First-principles data

Compound & Method & Remark & Conduction band offset Ec(film) − Ec(substrate) [eV] \\
\hline
chalcopyrite CuAlTe2(110) with a cubic GaSb(110) overlayer & hybrid DFT (HSE06) & this method missed its lab check & -0.80 \\